GGA-PBEsol predicts that interstitial C at an asymmetric Σ75 (3 -4 0)/(2 -11 10) GB in fcc Rh, 52.2° (rank 1 among 141 sites, lowest MLIP energy first, solute density 0.92 nm⁻²) (remark: not checked against measurements) has a binding energy relative to the solute's most stable bulk Rh site, negative when bound of -0.86 eV.